Relaxed structures from a DFT study of P on N's site at the threading edge (a-type) dislocation in GaN (P63mc)

They can include metastable forms and reference structures, such as a clean host or a free molecule. Learned potentials proposed many of the starting structures, and made any amorphous part.

The defect in the dipole's cell (Ga340N339P), relaxed in r2SCAN:
680
Lattice="27.1075 0 -0.0001 1.6682 27.6389 -0.0003 0 0 10.3674" pbc="T T T"
Ga 26.213 0.358 0.001
Ga 2.514 0.546 0.001
Ga 5.907 0.703 0.001
Ga 9.263 0.707 0
Ga 4.134 3.293 -0.001
Ga 7.593 3.473 0
Ga 21.16 8.38 -0.001
Ga 24.293 8.405 -0.001
Ga 27.403 8.52 -0.001
Ga 19.642 11.188 0
Ga 22.711 11.158 0
Ga 25.767 11.248 0
Ga 16.609 11.329 -0.001
Ga 24.222 13.972 0.001
Ga 18.176 14.075 0.001
Ga 22.699 16.668 -0.001
Ga 19.733 16.783 0.007
Ga 25.664 16.887 -0.001
Ga 16.773 17.042 0
Ga 13.772 17.243 0
Ga 4.564 17.336 -0.001
Ga 7.643 17.407 -0.001
Ga 10.725 17.374 0
Ga 18.441 19.773 0.002
Ga 2.945 20.048 0.001
Ga 15.415 19.971 0.003
Ga 6.066 20.15 0
Ga 12.328 20.107 0.001
Ga 9.203 20.169 0
Ga 28.232 22.697 -0.001
Ga 4.374 22.842 -0.001
Ga 7.611 22.91 -0.001
Ga 22.81 25.022 0.001
Ga 26.286 25.256 0.003
Ga 2.58 25.45 0.001
Ga 5.932 25.592 0
Ga 9.242 25.64 -0.001
Ga 21.29 19.441 0.271
N 18.034 8.445 1.948
N 21.16 8.38 1.948
N 24.295 8.405 1.948
N 27.406 8.526 1.946
N 14.945 8.595 1.945
N 3.336 8.746 1.938
N 11.931 8.813 1.934
N 6.162 9.154 1.892
N 9.117 9.2 1.885
N 19.644 11.191 1.941
N 22.709 11.159 1.94
N 16.614 11.344 1.942
N 25.761 11.254 1.94
N 1.657 11.468 1.938
N 13.625 11.557 1.938
N 4.588 11.782 1.924
N 10.692 11.835 1.921
N 7.635 11.93 1.917
N 21.185 13.917 1.93
N 24.218 13.969 1.933
N 18.181 14.083 1.939
N 27.202 14.192 1.936
N 15.206 14.314 1.94
N 3.06 14.468 1.934
N 12.23 14.535 1.935
N 6.099 14.632 1.932
N 9.182 14.652 1.932
N 22.702 16.621 1.912
N 19.726 16.769 1.93
N 25.656 16.888 1.929
N 16.781 17.063 1.939
N 1.515 17.179 1.937
N 4.556 17.35 1.938
N 13.783 17.265 1.94
N 7.642 17.418 1.939
N 10.732 17.388 1.94
N 23.984 19.511 1.917
N 18.529 19.77 1.94
N 26.96 19.871 1.937
N 15.449 19.979 1.946
N 2.939 20.053 1.943
N 12.34 20.114 1.946
N 6.065 20.152 1.945
N 9.207 20.172 1.946
N 24.985 22.468 1.944
N 17.263 22.631 1.943
N 20.384 22.564 1.87
N 22.792 0.15 1.966
N 19.438 0.151 1.967
N 16.035 0.324 1.962
N 26.209 0.321 1.964
N 2.512 0.511 1.964
N 12.646 0.515 1.963
N 5.907 0.681 1.969
N 9.263 0.686 1.969
N 17.812 2.926 1.961
N 21.126 2.871 1.96
N 24.445 2.912 1.962
N 0.716 3.06 1.962
N 14.449 3.083 1.961
N 4.134 3.258 1.967
N 11.046 3.285 1.966
N 7.593 3.462 1.981
N 19.515 5.627 1.956
N 22.766 5.614 1.956
N 16.251 5.719 1.958
N 26.04 5.683 1.958
N 2.261 5.842 1.962
N 12.937 5.891 1.961
N 5.679 6.114 1.974
N 9.525 6.167 1.971
N 28.238 22.684 1.951
N 4.376 22.83 1.952
N 14.053 22.795 1.95
N 7.611 22.901 1.953
N 10.836 22.889 1.953
N 22.773 24.982 1.976
N 19.272 25.213 1.962
N 26.284 25.22 1.966
N 2.581 25.419 1.96
N 15.886 25.397 1.958
N 5.931 25.57 1.96
N 9.243 25.622 1.961
N 12.548 25.56 1.96
P 21.347 21.106 2.069
Ga 22.521 18.427 2.527
Ga 19.461 2.013 2.589
Ga 22.79 2.009 2.59
Ga 16.094 2.165 2.59
Ga 26.166 2.157 2.593
Ga 2.463 2.346 2.596
Ga 12.705 2.357 2.593
Ga 5.892 2.536 2.598
Ga 9.291 2.545 2.597
Ga 21.137 4.718 2.59
Ga 17.863 4.773 2.59
Ga 24.416 4.757 2.591
Ga 0.632 4.893 2.593
Ga 14.551 4.921 2.59
Ga 4.023 5.09 2.598
Ga 11.167 5.123 2.594
Ga 7.582 5.324 2.634
Ga 19.577 7.47 2.592
Ga 22.735 7.456 2.593
Ga 25.891 7.522 2.593
Ga 16.437 7.559 2.592
Ga 1.905 7.664 2.595
Ga 13.343 7.713 2.592
Ga 4.933 7.877 2.596
Ga 10.342 7.923 2.592
Ga 21.169 10.215 2.593
Ga 24.262 10.24 2.593
Ga 18.087 10.282 2.594
Ga 15.05 10.437 2.592
Ga 27.327 10.364 2.593
Ga 3.228 10.584 2.59
Ga 12.059 10.651 2.587
Ga 6.146 10.948 2.588
Ga 9.143 10.983 2.586
Ga 19.645 13.015 2.592
Ga 22.714 12.981 2.59
Ga 25.767 13.082 2.591
Ga 16.63 13.181 2.591
Ga 1.657 13.306 2.589
Ga 13.649 13.399 2.588
Ga 4.62 13.594 2.59
Ga 10.677 13.643 2.59
Ga 7.645 13.726 2.589
Ga 21.181 15.718 2.587
Ga 24.239 15.781 2.592
Ga 18.183 15.912 2.594
Ga 27.218 16.025 2.588
Ga 15.22 16.155 2.59
Ga 3.08 16.295 2.59
Ga 6.114 16.449 2.591
Ga 12.224 16.359 2.591
Ga 9.179 16.468 2.591
Ga 19.984 18.612 2.558
Ga 25.567 18.704 2.585
Ga 16.915 18.891 2.589
Ga 1.449 19.012 2.587
Ga 13.852 19.094 2.589
Ga 4.526 19.176 2.59
Ga 7.639 19.243 2.59
Ga 10.756 19.214 2.59
Ga 23.609 21.284 2.637
Ga 18.757 21.592 2.6
Ga 26.689 21.687 2.588
Ga 15.605 21.81 2.585
Ga 2.794 21.878 2.587
Ga 12.417 21.945 2.588
Ga 6.011 21.981 2.588
Ga 9.218 22.003 2.589
Ga 20.952 24.296 2.586
Ga 24.633 24.263 2.597
Ga 17.514 24.459 2.583
Ga 28.046 24.501 2.589
Ga 14.172 24.628 2.586
Ga 4.291 24.659 2.589
Ga 7.597 24.736 2.589
Ga 10.878 24.725 2.589
Ga 22.786 26.885 2.588
Ga 19.358 27.052 2.586
Ga 26.213 27.053 2.592
Ga 2.518 27.248 2.592
Ga 15.962 27.234 2.589
Ga 5.909 27.41 2.592
Ga 12.587 27.404 2.59
Ga 9.252 27.468 2.592
Ga 7.652 8.445 2.718
N 21.138 4.731 4.549
N 17.866 4.787 4.548
N 24.415 4.775 4.549
N 14.559 4.938 4.549
N 19.58 7.469 4.54
N 22.734 7.457 4.54
N 25.884 7.522 4.538
N 16.448 7.554 4.537
N 1.889 7.657 4.533
N 13.366 7.699 4.531
N 4.904 7.853 4.524
N 10.383 7.893 4.519
N 7.66 8.15 4.511
N 21.168 10.208 4.535
N 24.264 10.232 4.535
N 18.084 10.271 4.535
N 27.334 10.349 4.533
N 15.046 10.418 4.533
N 3.24 10.564 4.529
N 12.054 10.63 4.527
N 6.165 10.902 4.506
N 9.132 10.942 4.502
N 19.64 13.008 4.531
N 22.715 12.975 4.529
N 25.78 13.067 4.529
N 16.619 13.162 4.532
N 1.677 13.283 4.529
N 13.635 13.376 4.531
N 4.64 13.568 4.522
N 10.664 13.619 4.521
N 7.648 13.704 4.517
N 21.18 15.73 4.523
N 24.249 15.77 4.523
N 18.17 15.897 4.532
N 27.238 16.002 4.526
N 15.208 16.134 4.533
N 3.099 16.273 4.529
N 12.213 16.34 4.53
N 6.123 16.432 4.528
N 9.177 16.453 4.528
N 22.697 18.433 4.455
N 19.778 18.598 4.486
N 25.629 18.694 4.514
N 16.865 18.892 4.53
N 1.477 18.995 4.531
N 13.833 19.083 4.534
N 4.538 19.167 4.534
N 7.642 19.237 4.535
N 10.75 19.206 4.536
N 23.58 21.316 4.541
N 18.844 21.61 4.541
N 26.693 21.699 4.546
N 15.631 21.814 4.544
N 2.797 21.885 4.544
N 12.426 21.948 4.545
N 6.013 21.988 4.544
N 9.222 22.008 4.544
N 20.971 24.238 4.543
N 19.459 2.031 4.555
N 22.791 2.032 4.555
N 16.097 2.187 4.552
N 26.167 2.19 4.554
N 2.465 2.381 4.558
N 12.707 2.384 4.557
N 5.895 2.56 4.567
N 9.291 2.565 4.567
N 0.628 4.917 4.55
N 4.02 5.118 4.56
N 11.174 5.146 4.558
N 7.59 5.333 4.592
N 24.616 24.319 4.562
N 17.527 24.476 4.55
N 28.041 24.534 4.554
N 14.179 24.645 4.551
N 4.292 24.682 4.552
N 10.881 24.74 4.551
N 7.599 24.753 4.551
N 22.781 26.9 4.562
N 19.368 27.067 4.552
N 26.213 27.093 4.557
N 2.52 27.285 4.555
N 15.965 27.26 4.553
N 5.912 27.438 4.557
N 12.588 27.426 4.556
N 9.254 27.489 4.557
Ga 24.056 19.591 5.139
Ga 19.442 0.181 5.181
Ga 22.801 0.182 5.182
Ga 16.035 0.354 5.184
Ga 26.213 0.357 5.184
Ga 2.514 0.545 5.185
Ga 12.643 0.547 5.183
Ga 5.907 0.703 5.184
Ga 9.263 0.707 5.183
Ga 21.128 2.893 5.18
Ga 24.449 2.94 5.181
Ga 17.812 2.951 5.18
Ga 0.717 3.093 5.183
Ga 14.45 3.112 5.18
Ga 4.134 3.293 5.183
Ga 11.045 3.318 5.18
Ga 7.593 3.473 5.183
Ga 19.518 5.638 5.179
Ga 22.766 5.627 5.18
Ga 16.257 5.73 5.177
Ga 26.037 5.699 5.179
Ga 2.254 5.858 5.176
Ga 12.944 5.902 5.171
Ga 5.68 6.14 5.172
Ga 9.518 6.2 5.167
Ga 18.036 8.441 5.182
Ga 21.16 8.38 5.183
Ga 24.293 8.405 5.183
Ga 27.403 8.519 5.183
Ga 14.951 8.581 5.182
Ga 3.33 8.728 5.182
Ga 11.943 8.791 5.179
Ga 6.198 9.098 5.163
Ga 9.093 9.145 5.158
Ga 19.642 11.187 5.185
Ga 22.71 11.157 5.185
Ga 25.768 11.245 5.184
Ga 16.608 11.328 5.183
Ga 1.668 11.449 5.181
Ga 13.618 11.534 5.18
Ga 4.611 11.754 5.176
Ga 10.675 11.806 5.175
Ga 7.638 11.905 5.174
Ga 21.186 13.927 5.187
Ga 24.225 13.965 5.186
Ga 18.174 14.07 5.186
Ga 27.219 14.174 5.181
Ga 15.194 14.29 5.182
Ga 3.079 14.445 5.18
Ga 12.215 14.511 5.181
Ga 6.109 14.615 5.18
Ga 9.177 14.636 5.18
Ga 22.709 16.663 5.184
Ga 19.725 16.78 5.189
Ga 25.67 16.887 5.179
Ga 16.77 17.045 5.185
Ga 1.529 17.159 5.181
Ga 13.772 17.244 5.184
Ga 4.565 17.336 5.182
Ga 7.643 17.408 5.182
Ga 10.725 17.374 5.183
Ga 18.45 19.768 5.187
Ga 26.987 19.867 5.176
Ga 2.947 20.048 5.182
Ga 15.417 19.971 5.183
Ga 6.067 20.15 5.183
Ga 12.329 20.107 5.183
Ga 9.203 20.169 5.183
Ga 24.933 22.462 5.162
Ga 17.285 22.647 5.196
Ga 28.231 22.696 5.176
Ga 4.374 22.842 5.182
Ga 14.062 22.803 5.183
Ga 7.611 22.91 5.183
Ga 10.838 22.897 5.183
Ga 22.811 25.02 5.189
Ga 19.268 25.24 5.193
Ga 26.284 25.253 5.186
Ga 2.579 25.449 5.184
Ga 15.885 25.424 5.183
Ga 5.932 25.592 5.183
Ga 9.242 25.64 5.183
Ga 12.547 25.579 5.182
Ga 21.303 19.315 5.315
Ga 20.43 22.522 5.275
N 19.44 0.156 7.15
N 16.035 0.328 7.146
N 26.21 0.322 7.148
N 2.513 0.513 7.147
N 12.646 0.516 7.147
N 17.813 2.928 7.145
N 21.126 2.874 7.144
N 24.445 2.914 7.146
N 0.716 3.061 7.146
N 14.449 3.086 7.145
N 19.516 5.63 7.14
N 22.766 5.617 7.14
N 16.252 5.721 7.142
N 26.039 5.685 7.142
N 2.26 5.843 7.146
N 12.937 5.892 7.144
N 18.035 8.45 7.132
N 21.16 8.385 7.132
N 24.294 8.41 7.132
N 27.405 8.529 7.13
N 14.946 8.597 7.129
N 3.336 8.746 7.122
N 11.931 8.814 7.118
N 6.162 9.154 7.075
N 9.117 9.2 7.069
N 19.647 11.204 7.126
N 22.707 11.171 7.125
N 16.616 11.35 7.126
N 25.759 11.261 7.124
N 1.656 11.468 7.122
N 13.625 11.557 7.122
N 4.588 11.781 7.107
N 10.692 11.834 7.105
N 7.635 11.929 7.101
N 21.188 13.952 7.117
N 24.213 13.986 7.117
N 18.186 14.098 7.123
N 27.203 14.192 7.119
N 15.206 14.314 7.124
N 3.06 14.467 7.118
N 12.23 14.534 7.118
N 6.099 14.631 7.115
N 9.182 14.652 7.115
N 22.701 16.704 7.109
N 19.729 16.835 7.123
N 25.666 16.893 7.112
N 16.773 17.072 7.125
N 1.52 17.179 7.121
N 4.558 17.35 7.122
N 13.778 17.265 7.124
N 7.642 17.418 7.123
N 10.73 17.388 7.124
N 24.091 19.537 7.072
N 21.292 19.575 7.117
N 18.417 19.805 7.119
N 27.007 19.883 7.119
N 15.402 19.99 7.124
N 2.957 20.058 7.125
N 12.324 20.116 7.128
N 6.07 20.154 7.128
N 9.203 20.174 7.129
N 20.473 22.484 7.109
N 24.998 22.492 7.119
N 17.283 22.632 7.139
N 28.252 22.695 7.131
N 4.381 22.833 7.135
N 14.057 22.797 7.136
N 7.613 22.903 7.137
N 10.836 22.89 7.137
N 2.583 25.423 7.144
N 15.888 25.398 7.143
N 5.933 25.572 7.144
N 9.243 25.623 7.145
N 12.549 25.561 7.144
N 22.792 0.151 7.151
N 5.908 0.682 7.152
N 9.264 0.687 7.152
N 4.134 3.259 7.151
N 11.046 3.285 7.15
N 7.593 3.463 7.164
N 5.679 6.114 7.158
N 9.525 6.168 7.155
N 22.781 24.985 7.16
N 19.272 25.224 7.15
N 26.285 25.223 7.15
Ga 18.876 21.606 7.715
Ga 20.954 24.206 7.737
Ga 19.462 2.014 7.772
Ga 22.789 2.01 7.773
Ga 16.094 2.167 7.773
Ga 26.166 2.158 7.776
Ga 2.463 2.347 7.779
Ga 12.706 2.358 7.776
Ga 5.892 2.537 7.782
Ga 9.291 2.546 7.781
Ga 21.138 4.72 7.774
Ga 17.863 4.775 7.773
Ga 24.416 4.759 7.774
Ga 0.632 4.894 7.776
Ga 14.551 4.922 7.773
Ga 4.023 5.09 7.782
Ga 11.167 5.123 7.778
Ga 7.582 5.325 7.818
Ga 19.578 7.473 7.776
Ga 22.735 7.459 7.776
Ga 25.89 7.524 7.777
Ga 16.439 7.562 7.776
Ga 1.904 7.665 7.779
Ga 13.344 7.714 7.776
Ga 4.933 7.877 7.779
Ga 10.343 7.923 7.775
Ga 21.169 10.22 7.777
Ga 24.259 10.245 7.777
Ga 18.09 10.289 7.777
Ga 15.052 10.44 7.776
Ga 27.325 10.367 7.777
Ga 3.227 10.584 7.773
Ga 12.06 10.651 7.771
Ga 6.146 10.948 7.772
Ga 9.143 10.983 7.77
Ga 19.651 13.032 7.776
Ga 22.71 12.996 7.775
Ga 25.762 13.09 7.775
Ga 16.635 13.188 7.775
Ga 1.656 13.305 7.772
Ga 13.65 13.399 7.772
Ga 4.62 13.593 7.774
Ga 10.677 13.642 7.773
Ga 7.644 13.725 7.773
Ga 21.186 15.767 7.769
Ga 24.231 15.802 7.77
Ga 18.19 15.93 7.773
Ga 27.223 16.021 7.773
Ga 15.218 16.155 7.773
Ga 3.083 16.293 7.774
Ga 6.115 16.447 7.775
Ga 12.222 16.358 7.774
Ga 9.178 16.467 7.774
Ga 22.658 18.506 7.795
Ga 19.817 18.673 7.797
Ga 25.64 18.703 7.771
Ga 16.855 18.911 7.769
Ga 1.479 19.012 7.774
Ga 13.828 19.097 7.774
Ga 4.536 19.176 7.774
Ga 7.64 19.243 7.774
Ga 10.748 19.215 7.774
Ga 26.726 21.696 7.772
Ga 15.622 21.814 7.762
Ga 2.803 21.881 7.771
Ga 12.419 21.946 7.77
Ga 6.014 21.982 7.772
Ga 9.219 22.004 7.772
Ga 24.624 24.28 7.781
Ga 17.526 24.456 7.759
Ga 28.048 24.509 7.773
Ga 14.175 24.629 7.769
Ga 4.293 24.661 7.773
Ga 7.597 24.737 7.773
Ga 10.878 24.726 7.772
Ga 22.779 26.879 7.769
Ga 19.362 27.05 7.767
Ga 26.212 27.056 7.775
Ga 15.964 27.234 7.771
Ga 2.519 27.251 7.776
Ga 5.909 27.411 7.776
Ga 12.588 27.405 7.774
Ga 9.252 27.469 7.775
Ga 7.652 8.444 7.901
Ga 23.799 21.215 7.857
N 19.46 2.032 9.739
N 22.791 2.032 9.739
N 16.097 2.188 9.736
N 26.167 2.191 9.737
N 2.465 2.381 9.742
N 12.707 2.385 9.741
N 21.138 4.731 9.732
N 17.866 4.787 9.732
N 24.415 4.775 9.733
N 0.627 4.918 9.734
N 14.559 4.938 9.733
N 4.02 5.118 9.744
N 11.174 5.146 9.742
N 19.58 7.47 9.723
N 22.734 7.458 9.724
N 25.884 7.522 9.722
N 16.448 7.554 9.721
N 1.889 7.657 9.717
N 13.367 7.699 9.715
N 4.903 7.853 9.708
N 10.383 7.893 9.703
N 7.66 8.15 9.695
N 21.168 10.209 9.719
N 24.264 10.233 9.718
N 18.084 10.272 9.718
N 15.047 10.419 9.717
N 27.333 10.351 9.716
N 3.24 10.565 9.712
N 12.054 10.631 9.71
N 6.164 10.902 9.69
N 9.132 10.942 9.686
N 19.64 13.009 9.713
N 22.715 12.977 9.712
N 25.777 13.071 9.712
N 16.62 13.165 9.715
N 1.676 13.284 9.713
N 13.635 13.376 9.715
N 4.64 13.568 9.706
N 10.664 13.619 9.705
N 7.648 13.704 9.701
N 21.179 15.73 9.697
N 24.242 15.78 9.698
N 18.175 15.903 9.708
N 27.234 16.004 9.711
N 15.208 16.134 9.716
N 3.098 16.273 9.712
N 12.213 16.34 9.714
N 6.123 16.432 9.712
N 9.176 16.453 9.712
N 22.653 18.468 9.723
N 19.805 18.622 9.745
N 25.617 18.7 9.703
N 16.86 18.891 9.717
N 1.474 18.996 9.718
N 13.831 19.083 9.722
N 4.537 19.167 9.72
N 7.641 19.237 9.72
N 10.749 19.206 9.721
N 23.599 21.32 9.682
N 18.826 21.601 9.696
N 26.696 21.702 9.728
N 15.625 21.811 9.726
N 2.798 21.885 9.728
N 12.424 21.947 9.728
N 6.013 21.987 9.728
N 9.221 22.008 9.728
N 20.972 24.243 9.719
N 24.614 24.323 9.749
N 17.528 24.477 9.736
N 28.042 24.534 9.738
N 14.179 24.645 9.735
N 4.292 24.682 9.736
N 10.881 24.74 9.734
N 7.599 24.753 9.735
N 22.779 26.9 9.746
N 19.368 27.072 9.737
N 26.213 27.094 9.74
N 2.52 27.285 9.739
N 15.966 27.261 9.737
N 5.912 27.438 9.741
N 12.588 27.426 9.74
N 9.254 27.489 9.741
N 5.895 2.56 9.751
N 9.291 2.565 9.75
N 7.59 5.333 9.776
Ga 6.198 9.099 10.346
Ga 9.093 9.145 10.341
Ga 20.385 22.527 10.308
Ga 19.442 0.183 10.365
Ga 22.801 0.182 10.363
Ga 16.034 0.356 10.365
Ga 12.643 0.547 10.366
Ga 21.128 2.893 10.364
Ga 24.449 2.94 10.364
Ga 17.813 2.951 10.363
Ga 0.717 3.093 10.366
Ga 14.45 3.112 10.363
Ga 11.045 3.318 10.364
Ga 19.518 5.639 10.363
Ga 22.766 5.628 10.364
Ga 16.257 5.731 10.36
Ga 26.037 5.699 10.362
Ga 2.254 5.858 10.359
Ga 12.944 5.902 10.355
Ga 5.679 6.14 10.355
Ga 9.518 6.2 10.351
Ga 18.036 8.441 10.366
Ga 14.952 8.581 10.365
Ga 3.33 8.728 10.366
Ga 11.943 8.791 10.363
Ga 1.667 11.45 10.365
Ga 13.618 11.534 10.363
Ga 4.611 11.754 10.36
Ga 10.675 11.806 10.359
Ga 7.638 11.905 10.358
Ga 21.186 13.929 10.366
Ga 27.217 14.176 10.366
Ga 15.194 14.289 10.366
Ga 3.079 14.445 10.364
Ga 12.215 14.511 10.365
Ga 6.108 14.615 10.364
Ga 9.177 14.636 10.364
Ga 1.527 17.159 10.366
Ga 24.046 19.593 10.361
Ga 26.982 19.868 10.365
Ga 24.938 22.473 10.357
Ga 17.276 22.645 10.353
Ga 14.06 22.803 10.363
Ga 10.837 22.897 10.366
Ga 19.265 25.248 10.365
Ga 15.885 25.425 10.364
Ga 12.547 25.579 10.365
